First-principles data

We ran HSE06 on the (11-20) surface of YCuSe2 in P3m1 (4.0 Å film) and found that its electron affinity is 2.92 eV. When a (11-20)-oriented surface of Ca2LaBiO6 in R-3, No. 148 (9.0 Å thick film) is calculated with HISS+SOC, the electron affinity is 3.18 eV. When a (001)-oriented surface of Li2Cu2TiS4 in I-42m, No. 121 (5.6 Å thick film) is calculated with r2SCAN+rVV10, the electron affinity is 1.96 eV. When the (001) surface of AlNbO4 in P2/c (7.3 Å film) is calculated with PBEsol, the electron affinity is 3.96 eV. When the (010) surface of Mg2CdHgSe4 in Cm (6.4 Å film) is calculated with PBEsol, the electron affinity is 3.99 eV. We ran HSE06 on the (100) surface of imiterite (Ag2HgS2) in P21/c (11.6 Å film) and found that its electron affinity is 4.47 eV. We ran N12-SX on a (010)-oriented surface of K2Li2HfSe4 in C2/m, No. 12 (4.0 Å thick film) and found that its electron affinity is 1.63 eV. When a (100)-oriented surface of RbNaS in P4/nmm, No. 129 (4.7 Å thick film) is calculated with sX-LDA, the electron affinity is 1.15 eV. When a (11-20)-oriented surface of KLi2AsBr6 in R-3, No. 148 (13.4 Å thick film) is calculated with HSE03, the electron affinity is 3.80 eV. We ran BEEF-vdW on a (010)-oriented surface of Pb3CdSeTe3 in Cm, No. 8 (11.0 Å thick film) and found that its electron affinity is 4.16 eV. When a (010)-oriented surface of PbN3Br in Pnma, No. 62 (8.4 Å thick film) is calculated with r2SCAN, the electron affinity is 3.10 eV. When a (001)-oriented surface of BiGaO3 in P21/c, No. 14 (3.8 Å thick film) is calculated with mBEEF, the electron affinity is 2.54 eV.